Computed values

polar orthorhombic HfO2 (#29), yttrium incorporated on the hafnium sublattice, charge 0, spin 1/2, about C1 symmetry, nucleus: Hf with 7 O at 2.02 to 2.22 Å, 2.2 Å from the atom with the most spin by r²SCAN on HSE06 geometries (remark: a lower, rearranged state exists; the defect's images may have set the spin's place; the electron may be partly the host's own; the isotropic part lacks core polarization) → isotropic ¹⁷⁷Hf hyperfine coupling a -20.7 MHz, axial ¹⁷⁷Hf hyperfine coupling b (A∥ = a + 2b) -0.63 MHz